Calculated properties

| formula | space group | functional | lattice parameter a [angstrom] | density ρ [g/cm³] | average nearest-neighbour interatomic distance [angstrom] | shortest Sr–X distance (X in the first shell) [angstrom] | largest Sr–ligand distance in the first coordination shell [angstrom] | observed |
|---|---|---|---|---|---|---|---|---|
| cubic strontium titanate | Pm-3m, No. 221 | PBEsol | 3.896 | 5.153 | 2.109 | 2.755 | 2.755 | a = 3.91 Å (single crystal, 298 K, (110)-oriented substrate, X-ray diffraction), density = 5.13 g/cm³ (synthetic) |